DFT results

[r2SCAN with HSE06 band edges] triclinic Na₄GeO₄ (#2), point defect Hᵢ, at the defect's most favorable μ limit: defect formation energy at mid-gap = 0.45 eV
[r2SCAN] monoclinic Sr₂AgAuO₄(2 0 1) slab (#12), O termination above Sr₂AgAuO₂: scalar surface stress ½ Tr f (positive if tensile) = 0.6 N/m
[r2SCAN] tetragonal CrB(0 0 1) slab (#141), Cr termination above B: scalar surface stress ½ Tr f (positive if tensile) = -2.4 N/m
[r2SCAN] monoclinic Sr₂LaSbO₆(0 1 0) slab (#14), O termination above O and SrO, from the bulk band edges: VBM depth below vacuum = 5.96 eV